First-principles data

Crystal, Space group, Case, Functional, Remark, Result
C4Cl6Ge2O4Ru, P21/c, at 3 GPa, optPBE-vdW, -, electron effective mass 6.86 electron masses
Ba6MoWO12, R-3, +2% equibiaxial strain in (10-10), DD-PBE0, -, calculated band gap 4.58 eV
Co5Cu, P2/m, "(010) plane strained biaxially by +3%, remaining dimensions unchanged", PET-OMat-S (machine-learned potential), -, "energy relative to the unstrained cell 24.73 meV/atom; mean in-plane stress, positive in tension 11.23 GPa"
Ir7Sb, Fm-3m, -, PET-OMat-S (machine-learned potential), -, longitudinal speed of sound in a polycrystal 5.001 km/s; transverse speed of sound in a polycrystal 2.765 km/s; elastic Debye temperature 370.8 K
CoAu5In2Bi2, P3m1, under 0.5 GPa, PBEsol+DMFT, -, calculated band gap 0.00 eV
PbMnZnF6, P312, -, MACE-MPA-0 (machine-learned potential), -, volume 15.9 Å³ per atom
In3AuAl3Ge2, P-62m, "(10-10) plane strained biaxially by +2.4%, remaining dimensions unchanged", r²SCAN+SOC, -, density of states within about 0.2 eV of the Fermi level 0.360 states/eV per atom
TaS2, -, "2D form, εyy = +2.4%, other strain components zero, y in-plane and ⊥ shortest lattice vector", r2SCAN, -, "density of states within about 0.2 eV of the Fermi level 0.796 states/eV per atom; energy relative to the unstrained cell 7.069 meV/atom; uniaxial stress, positive in tension 2.923 N/m"
NbMo3Se6Te2, P3m1, at 2 GPa, vdW-DF-cx, -, density of states within about 0.4 eV of the Fermi level 0.284 states/eV per atom
PbAl2ZrO6, P4/mmm, -, PBEsol, -, density 7.309 g/cm³; mean distance to the nearest neighbour 1.989 Å; lattice constant a 3.693 Å; lattice constant c 7.468 Å; mean distance from the Pb site to its 12 nearest neighbours 2.754 Å
YScCu2Te4, P2/m, -, SCAN0, -, calculated band gap 1.64 eV
Sr4Ir4Ga2SiGe, I4mm, -, PET-OMAD-S (machine-learned potential), -, formation energy -0.60 eV per atom
Mg3ZnGa2P2N8, P1, -, PBEsol, -, volume 10.9 Å³ per atom
MnIrCoAl, P4/nmm, "ε_[001] = +0.8%, uniaxial", PBEsol, -, lattice constant a 4.132 Å; lattice constant c 5.865 Å; density 11.05 g/cm³; mean distance to the nearest neighbour 2.522 Å; shortest distance from Al to its first shell of neighbours 2.538 Å; longest distance from Al to its first shell of neighbours 2.556 Å
Mg2ZrTaN4, Cmmm, -, PBEsol, -, volume 10.6 Å³ per atom
CoPt3Al2, P4mm, at the lattice parameters of CoNi3Al2, PBEsol, doubtful, spin polarisation near the Fermi level -31.02 %; largest spin moment on one atom 0.670 μB